Simulation summary

crystal	case	functional	remark	result
GeO₂ in the amorphous state	reaction Ge-O + HF → Ge-F + H-O of one molecule with one Ge-O bond, at one 1.73 Å bond picked for a low transition state, with the attacked Ge bonded to 4 O, and the leaving O to 2 Ge at an angle of 130° to the bond, before the molecule comes	r2SCAN+rVV10	a learned potential made the glass	Bader charge on the attacked Ge atom 2.52 e; net atomic charge of the leaving O from Bader analysis -1.26 e
GeS₂ in the amorphous state	reaction Ge-S + H2O → Ge-OH + H-S of one molecule with one Ge-S bond, at one 2.14 Å bond picked for a low transition state and for a low product, with the attacked Ge bonded to 3 S, and the leaving S to 2 Ge at an angle of 100° to the bond, at the transition state	r2SCAN+rVV10	a learned potential made the glass; the attacked bond doesn't fully break	Bader charge on the attacked Ge atom 1.59 e; net atomic charge of the leaving S from Bader analysis -0.63 e; Bader effective charge of the O atom originating from the molecule -1.21 e; partial charge (Bader) on the transferred H 0.40 e